Computed values

At the PET-OMAD-S (machine-learned potential) level, Al2AsGa4N5 in Cm, no. 8 shows a formation enthalpy of -0.60 eV per atom.
According to r2SCAN+rVV10, CuNiPt in P3m1, no. 156 (remark: doubtful: it includes the strain energy of another functional's geometry) has a formation enthalpy of 0.05 eV per atom.